DFT results

LiCu2F5 (Cmcm)
functional: DFT-r2SCAN
magnetization M: 0.25 μB per atom

trigonal ordered Cd0.5Zn0.5S (P3m1), (11-20) surface plane, film thickness 7.9 Å
functional: PBE+D3(BJ)
E_vac − E_CBM: 3.87 eV

monoclinic ordered Hf0.75Ti0.25S2 (P2/m)
functional: SevenNet-0+D3(BJ) (machine-learned potential)
lowest ω_opt(Γ) (< 0 if imaginary): 52.59 1/cm

trigonal ordered In0.5Ga0.5N (P3m1), neutral In on the Ga site (site 1 of 4), 48-atom supercell, referenced to the pure elements
functional: DFT-r2SCAN
remark: doubtful: it includes the strain energy of another functional's geometry
defect formation energy: 1.07 eV

wurtzite SnC (P63mc), Sb substituting for Sn, 1 in 18
functional: DFT-r2SCAN
calculated largest gap near E_F: 1.165 eV
calculated ε(lowest unoccupied) − ε(highest occupied): 0.000 eV

tetragonal lanthanum dicarbide (I4/mmm)
functional: PBE+D3(BJ)
remark: doubtful: it includes the strain energy of another functional's geometry
E_form: -0.21 eV atom⁻¹
observed: formation enthalpy = -17 kcal/mol (298 K)

WMoO6 (Pm), sheet, 2 layers
functional: HSE06@PBE
calculated bandgap: 2.23 eV

rhombohedral ordered ZnS0.5Te0.5 (R3m)
functional: DFT-PBEsol
lattice parameter a: 4.049 angstrom
lattice parameter c: 19.87 angstrom

hexagonal AuZn (P6_3/mmc), (10-10) surface plane, film thickness 3.4 Å
functional: rev-vdW-DF2
remark: doubtful: it includes the strain energy of another functional's geometry
γ_surf: 0.85 J m⁻²

cerussite (PbCO3) (Pnma), (001) surface, 12.8 Å film
functional: HSE06@PBE
calculated minimum direct band gap: 5.005 eV
observed: bulk PbCO3 (Pnma): band gap = 4.4 eV

KRbH2 (P4/mmm)
functional: DFT-PBEsol
ρ: 2.176 g/cm3
nearest-neighbor distance averaged over all atoms: 2.890 angstrom
mean separation ⟨d⟩ between rubidium and its 6 closest neighbors: 2.890 angstrom
mean separation ⟨d⟩ between potassium and its 6 closest neighbors: 2.890 angstrom

tetragonal TiWRuCu (P4mm), (110) surface plane, film thickness 4.4 Å
functional: DFT-r2SCAN
D(E) averaged from about 0.2 eV below to about 0.2 eV above E_F: 0.860 states/eV per atom